Calculated properties

[r2SCAN meta-GGA] alpha-quartz SiO2 (P3221), copper–boron complex (Cu_i–B_Si), charge 0, C1 symmetry, local vibrational mode: the 3rd highest of 4, mostly of atoms other than the defect's B, in a phonon gap (remark: its lab check passed, but had no case like this): harmonic wavenumber = 942 cm-1, harmonic wavenumber ν̃ after ¹¹B → ¹⁰B isotope substitution of the defect boron atom = 945 cm-1